TaPt4Se7Te3 (#156), Br substituting for Se (Br_Se) (site 5 of 7), 1 in 21 / BEEF-vdW / density of states within about 0.4 eV of the Fermi level: 0.408 states/eV per atom
TaVFe (Imma) / AM05 / density of states within about 0.4 eV of the Fermi level: 1.200 states/eV per atom
TaW2SnS8 (#8) / rVV10 / density of states within about 0.4 eV of the Fermi level: 0.324 states/eV per atom
ScHfSb (P4/nmm) / r2SCAN / density of states within about 0.4 eV of the Fermi level: 0.746 states/eV per atom
MnRh5Se8 (I-4m2), Ir substituting for Rh (4-fold site), 1 in 10 / r²SCAN-L (remark: doubtful) / density of states within about 0.4 eV of the Fermi level: 0.451 states/eV per atom / spin polarisation near the Fermi level: 8.89 % / net spin moment of the cell: 4.235 μB / largest spin moment on one atom: 3.601 μB
Ca2Pd3Au (#166) / LAK / density of states within about 0.4 eV of the Fermi level: 0.397 states/eV per atom
HfWMo2Si8 (#65) / SOGGA / density of states within about 0.4 eV of the Fermi level: 0.219 states/eV per atom
Ti4TaNb3C8 (C2/m), neutral Ta-on-Ti antisite (site 1 of 2), 48-atom cell / PBEsol / density of states within about 0.4 eV of the Fermi level: 0.309 states/eV per atom